First-principles data

We ran r2SCAN+rVV10 on RbLiTcCl6 (P-31c) and found that its mean combined spin moment of each Tc atom and the polarization it induces is 3 μB.
When Zn2Mn(PO4)2 (P21/c) is calculated with r2SCAN+U, the mean combined spin moment of each Mn atom and the polarization it induces is 5 μB.